DFT results

Al6P2AsSb3 [P3m1], +3% biaxial strain in the (11-20) plane by GGA-PBEsol -> E_strain 18.13 meV/atom, average in-plane stress (tensile positive) 3.771 GPa
rhombohedral graphite (C) [R-3m], -1.6% biaxial strain in the (0001) plane by GFN1-xTB (tight binding) -> E_strain 21.55 meV/atom, average in-plane stress (tensile positive) -26.14 GPa
Cd4S3Te [Cm], -1% uniaxial strain along [100] by LDA -> E_strain 0.387 meV/atom, uniaxial stress (tension positive) -0.464 GPa
Ba3OS2 [P-3m1], +2.4% uniaxial strain along [1-100], other dimensions held by LAK -> E_strain 3.250 meV/atom, uniaxial stress (tension positive) 1.619 GPa
MgHg3S2Te2 [Pm], +1.6% biaxial strain in the (001) plane, other dimensions held by r²SCAN -> E_strain 4.618 meV/atom, average in-plane stress (tensile positive) 1.490 GPa
CsNO3 [Pmmn], -1% biaxial strain in the (100) plane by r²SCAN -> E_strain 0.630 meV/atom, average in-plane stress (tensile positive) -0.585 GPa
SbAsN6 [R3], +1% uniaxial strain along [11-20] by r²SCAN -> E_strain 0.287 meV/atom, uniaxial stress (tension positive) 0.815 GPa
CuHg2GaSe4 [I-4], +0.75% shear strain between [110] and [001] by GGA-PBEsol -> E_strain 0.124 meV/atom, shear stress 0.214 GPa
CaHOF [R3m], +0.8% biaxial strain in the (0001) plane by optB88-vdW -> E_strain 0.597 meV/atom, average in-plane stress (tensile positive) 0.984 GPa
SiS [Cmc21], +1% biaxial strain in the (010) plane by r²SCAN+D3(BJ) -> E_strain 1.800 meV/atom, average in-plane stress (tensile positive) 1.308 GPa
LiCa2PSe [P4/mmm], -3% biaxial strain in the (001) plane by PET-OMat-S (machine-learned potential) -> E_strain 19.42 meV/atom, average in-plane stress (tensile positive) -4.179 GPa
Cs2AgCl7 [I4/mmm], +2.4% uniaxial strain along [001], other dimensions held by MACE-MPA-0 (machine-learned potential) -> E_strain 2.340 meV/atom, uniaxial stress (tension positive) 0.874 GPa
polar orthorhombic ZrO2, +2.4% shear strain between [001] and [010] by PET-OMAD-S (machine-learned potential) -> E_strain 1.633 meV/atom, shear stress 1.910 GPa
BiSb3O8 [C2], +2% biaxial strain in the (001) plane by GGA-PBEsol -> E_strain 7.039 meV/atom, average in-plane stress (tensile positive) 4.258 GPa
CsKRb2Mg4P4 [I4mm], -1% biaxial strain in the (100) plane by LDA -> E_strain 1.180 meV/atom, average in-plane stress (tensile positive) -0.782 GPa
MgAl2GeN4 [I-42m], +3% biaxial strain in the (100) plane by r²SCAN -> E_strain 15.31 meV/atom, average in-plane stress (tensile positive) 7.226 GPa